Simulation summary

1. pristine TiN(100), reaction C4H3S* + H2 → thiophene + H* at a full inhibitor layer of thiophene (bound by thiophene → C4H3S* + ½ H2; 3.9 per nm²), 1.78 nm² periodic slab, gas held at 10 Pa: transition-state theory on optB88-vdW//r2SCAN+rVV10 (remark: r2SCAN+rVV10 missed its lab check on layers' densities and losses; other bonds change too) Arrhenius desorption energy E_des of the gaseous product, T = 250 °C 0.88 eV, log10(k_des/s⁻¹) of the gaseous product at 250 °C 8.5
2. Cu (111), bare, reaction [C8H17O3P]H* + Hf(NMe2)4 → [C8H17O3P]Hf(NMe2)3* + HNMe2 (Hf(NMe2)4 = tetrakis(dimethylamido)hafnium) at a full inhibitor layer of octylphosphonic acid (bound by OctPO3H2 → PC8H18O3* + ½ H2; 5.4 per nm²), less one molecule per cell,, 1.48 nm² supercell: rev-vdW-DF2//r2SCAN+rVV10 (remark: not checked against measurements; from a constrained structure, not a true saddle; the reference layer relaxed to a lower form) transition-state level, with the zero of energy at the separated reactants 4.21 eV, transition-state energy relative to the adsorbed state 4.64 eV
3. product state of O-H* + Mo(PhEt)2 → O-Mo(PhEt)(PhEt·H)* on a-TiO2 at 4.1 OH nm⁻², reaction Mo(PhEt)(PhEt·H)* + H2 → Mo(PhEt·H)(H2)* + PhEt (with the co-reactant's H-H bond parted), 1.46 nm² periodic slab, gas held at 10 Pa: transition-state theory on HSE06-D3(BJ)//r2SCAN+rVV10 (remark: not checked against measurements; a higher saddle may lie on the way; a lower path may exist; an unconfirmed saddle; from a constrained structure, not a true saddle; its electronic state is in doubt; one patch of a glass that a learned potential made; the precursor's own reaction is doubtful) common logarithm of the net per-site reaction rate in s⁻¹ at 150 °C, competition from other reactions ignored -10.9, common logarithm of the net per-site reaction rate in s⁻¹ at 250 °C, competition from other reactions ignored -8.1, common logarithm of the net per-site reaction rate in s⁻¹ at 350 °C, competition from other reactions ignored -6.1, common logarithm of the net per-site reaction rate in s⁻¹ at 450 °C, competition from other reactions ignored -4.7
4. Ru (0001), bare, reaction Ru(EtCp)2 → C14H17Ru* + H* (by C-H scission; Ru(EtCp)2 = bis(ethylcyclopentadienyl)ruthenium) at a full inhibitor layer of (dimethylamino)dimethyl(octyl)silane (bound by SiMe2(nOct)(NMe2) → SiC12H28N* + ½ H2; 1.9 per nm²), 1.57 nm² periodic slab, gas held at 10 Pa: transition-state theory on rev-vdW-DF2//r2SCAN+rVV10 (remark: not checked against measurements; assumes that the H is carried off; with estimated vibrations) common logarithm of the net per-site reaction rate in s⁻¹ at 150 °C, competition from other reactions ignored -4.0, common logarithm of the net per-site reaction rate in s⁻¹ at 250 °C, competition from other reactions ignored -3.6, common logarithm of the net per-site reaction rate in s⁻¹ at 350 °C, competition from other reactions ignored -3.2
5. wurtzite CoO(0001) with 5.7 bridging OH per nm² (a model of cobalt's native oxide), reaction O-H* + Hf(NMe2)4 → O-Hf(NMe2)3* + HNMe2 (Hf(NMe2)4 = tetrakis(dimethylamido)hafnium) at a full inhibitor layer of butylphosphonic acid (bound by BuPO3H2 → PC4H10O3* + H*; 2.8 per nm²), less one molecule per cell,, 1.40 nm² cell: optB88-vdW//r2SCAN+rVV10 (remark: not checked against measurements; from a constrained structure, not a true saddle; the true top may be higher; this method nearly closes the oxide's gap) transition-state level, with the zero of energy at the separated reactants -1.30 eV
6. W (110), bare, reaction [C4H9S]* + AlMe2(OiPr) → Me* + [C4H9S]AlMe(OiPr) (AlMe2(OiPr) = isopropoxodimethylaluminium) at a full inhibitor layer of butanethiol (bound by BuSH → C4H9S* + ½ H2; 6.1 per nm²), 1.48 nm² periodic slab, gas held at 10 Pa: transition-state theory on r2SCAN+rVV10 (remark: not checked against measurements; an inhibitor lifts off the surface, over an unknown barrier; from a constrained structure, not a true saddle; the final products' energy is unknown; with estimated vibrations) common logarithm of the net per-site reaction rate in s⁻¹ at 150 °C, competition from other reactions ignored -38.8, common logarithm of the net per-site reaction rate in s⁻¹ at 250 °C, competition from other reactions ignored -31.9, common logarithm of the net per-site reaction rate in s⁻¹ at 350 °C, competition from other reactions ignored -27.2
7. a-HfO2 (6.7 OH/nm²), reaction Hf(NEtMe)4 → HfC12H32N4(H)* (in which the surface's O-H bond parts, with what it took from the surface in brackets; Hf(NEtMe)4 = tetrakis(ethylmethylamido)hafnium) at a full inhibitor layer of ethanol (bound by EtOH + OH* → C2H5O* + H2O; 5.9 per nm²), less one molecule per cell,, 1.19 nm² supercell: r2SCAN+rVV10 (remark: an unconfirmed saddle; one patch of a glass that a learned potential made) length of the reacting N–H bond in the transition-state structure 1.30 Å, length of the reacting O–H bond in the transition-state structure 1.20 Å, length of the reacting Hf–O bond in the transition-state structure 4.38 Å
8. a-SiO2 (4.1 OH/nm²), reaction O-H* + SiH2I2 → O-SiH2I* + HI at a full inhibitor layer of (dimethylamino)trimethylsilane (bound by SiMe3(NMe2) + H* → SiC3H9* + C2H7N; 2.8 per nm²), 1.45 nm² supercell: optB88-vdW//r2SCAN+rVV10 (remark: not checked against measurements; one patch of a glass that a learned potential made; the slab has a lower form) transition-state level, with the zero of energy at the separated reactants 1.02 eV, transition-state energy relative to the adsorbed state 1.59 eV, ΔETS, inhibited minus uninhibited surface, each at its best site 0.88 eV, adsorbed-product state energy with respect to the isolated reactants -0.51 eV, reaction energy from the separated reactants to the separated products -0.19 eV
9. Pt (111), bare, reaction Ru(tmm)(CO)3 → Ru(tmm)(CO)2* + CO* (Ru(tmm)(CO)3 = tricarbonyl(trimethylenemethane)ruthenium) at a full inhibitor layer of pyridine (bound by pyridine → C5H4N* + ½ H2; 4.2 per nm²), less one molecule per cell,, 1.67 nm² periodic slab, gas held at 10 Pa: transition-state theory on rev-vdW-DF2//r2SCAN+rVV10 (remark: not checked against measurements; from a constrained structure, not a true saddle; the inhibitors move aside, over an unknown barrier; the product can fall back, so it assumes a further step that takes 1 s; the top may be a constrained point on the way into the layer; with estimated vibrations) common logarithm of the net per-site reaction rate in s⁻¹ at 150 °C, competition from other reactions ignored -5.8, common logarithm of the net per-site reaction rate in s⁻¹ at 250 °C, competition from other reactions ignored -7.1, common logarithm of the net per-site reaction rate in s⁻¹ at 350 °C, competition from other reactions ignored -8.1
10. a-Al2O3 (7.2 OH/nm²), reaction O-H* + AsH3 → O-AsH2* + H2 (with that O pulled off the surface in the product's settled form, so that the unit has no bond to the surface), 1.11 nm² periodic slab, gas held at 10 Pa: transition-state theory on r2SCAN+rVV10 (remark: this method missed its lab check on sticking probabilities; a lower path may exist; a product has no bond to the surface, and might desorb; includes a surface proton's move; one patch of a glass that a learned potential made; the slab has a lower form) common logarithm of the net per-site reaction rate in s⁻¹ at 150 °C, competition from other reactions ignored -17.7, common logarithm of the net per-site reaction rate in s⁻¹ at 250 °C, competition from other reactions ignored -14.3, common logarithm of the net per-site reaction rate in s⁻¹ at 350 °C, competition from other reactions ignored -11.9, common logarithm of the net per-site reaction rate in s⁻¹ at 450 °C, competition from other reactions ignored -10.2
11. a-InGaZnO4 (6.9 OH/nm²), tricarbonyl(trimethylenemethane)ruthenium adsorbed on a full inhibitor layer of aniline (bound by aniline + OH* → C6H6N* + H2O; 4.3 per nm²), less one molecule per cell,, 1.16 nm² periodic slab, gas held at 10 Pa: transition-state theory on HSE06-D3(BJ)//r2SCAN+rVV10 (remark: not checked against measurements; one patch of a glass that a learned potential made; the slab has a lower form; with estimated vibrations) base-10 logarithm of the equilibrium fractional coverage of the intact adsorbate at 250 °C, without reactions -7.6
12. amorphous MoO3 with 4.1 OH per nm² (a model of molybdenum's native oxide), carrying the product of Ru(dmbd)(CO)3 → Ru(dmbd)(CO)2* + CO, reaction Ru(dmbd)(CO)2* + H2 → RuH(dmbd)(CO)2* + H* (with that H on an atom that held the fragment), 1.46 nm² supercell: r2SCAN+rVV10 (remark: not checked against measurements; from a constrained structure, not a true saddle; its electronic state is in doubt; one patch of a glass that a learned potential made; the adsorbed and transition states count from slightly different forms of the surface; the precursor's own reaction is doubtful; the reference surface relaxed to a lower form) transition-state energy relative to the adsorbed state 0.69 eV
13. ZnO(0001) (wurtzite, hydroxylated, bridging OH 5.6/nm²), reaction O-[C3H9Si]* + Ru(EtCp)2 → O-Ru(EtCp)* + [C3H9Si]EtCp (Ru(EtCp)2 = bis(ethylcyclopentadienyl)ruthenium) at a full inhibitor layer of (dimethylamino)trimethylsilane (bound by SiMe3(NMe2) + H* → SiC3H9* + C2H7N; 2.8 per nm²), less one molecule per cell,, 1.44 nm² supercell: rev-vdW-DF2//r2SCAN+rVV10 (remark: not checked against measurements; from a constrained structure, not a true saddle; the polar slab has an unscreened field) transition-state level, with the zero of energy at the separated reactants 4.08 eV, transition-state energy relative to the adsorbed state 4.92 eV
14. Ir (111), bare, MoF6 adsorbed, 1.02 nm² periodic slab, gas held at 10 Pa: transition-state theory on r2SCAN+rVV10 (remark: the adsorbed molecule has a nearly broken bond) base-10 logarithm of the equilibrium fractional coverage of the intact adsorbate at 250 °C, without reactions -4.1
15. Mo (110), bare, AlCl3 adsorbed, 1.12 nm² supercell: r2SCAN+rVV10 adsorption-induced change in cell dipole moment, positive with the positive end outward -0.24 e Å, work function change upon adsorption 0.34 eV, ZPE correction to the adsorption energy -0.01 eV, harmonic entropy change of adsorption, ΔS_ads(250 °C, 1 bar) -157 J/(mol K)
16. amorphous Si3N4 bearing 4.3 fluorine atoms and 4.3 NH groups per square nanometer, bis(ethylbenzene)molybdenum adsorbed, 1.16 nm² periodic slab, gas held at 10 Pa: transition-state theory on rev-vdW-DF2//r2SCAN+rVV10 (remark: not checked against measurements; a structure isn't fully relaxed; crowded by its periodic images; one patch of a glass that a learned potential made; the slab has a lower form) base-10 logarithm of the equilibrium fractional coverage of the intact adsorbate at 250 °C, without reactions -6.9
17. clean c-TaN(100), distorted, reaction Ru(dmbd)(CO)3 → C9H9O3Ru* + H* (by C-H scission, with the H going to the surface's N; Ru(dmbd)(CO)3 = tricarbonyl(2,3-dimethylbutadiene)ruthenium), 1.54 nm² supercell: rev-vdW-DF2//r2SCAN+rVV10 (remark: r2SCAN+rVV10 missed its lab check on barriers; a structure isn't fully relaxed; its electronic state is in doubt; the ideal slab's distortion is peculiar to this cell) transition-state level, with the zero of energy at the separated reactants -1.08 eV
18. Si0.5Ge0.5(100) surface with each dimer's Si bearing OH and its Ge bearing H, on alternate sides of the dimer row, reaction O-[C3H9Si]* + Hf(NMe2)4 → O-Hf(NMe2)3* + [C3H9Si]NMe2 (Hf(NMe2)4 = tetrakis(dimethylamido)hafnium) at a full inhibitor layer of (dimethylamino)trimethylsilane (bound by SiMe3(NMe2) + H* → SiC3H9* + C2H7N; 3.3 per nm²), less one molecule per cell,, 1.22 nm² periodic slab, gas held at 10 Pa: transition-state theory on HSE06-D3(BJ)//r2SCAN+rVV10 (remark: not checked against measurements; from a constrained structure, not a true saddle; one random arrangement of the alloy; with estimated vibrations) log10 of the rate constant from the adsorbed state in s⁻¹ at 250 °C -15.3